With r2SCAN+D3(BJ), we obtain for a sheet of GaGeTe (R-3m) (1 layer) an electron affinity χ of 4.02 eV.
With PBEsol+D3, we obtain for a freestanding sheet of ordered In0.5Ga0.5S (R3m) (2-layer stack) (remark: doubtful) an electron affinity χ of 5.01 eV.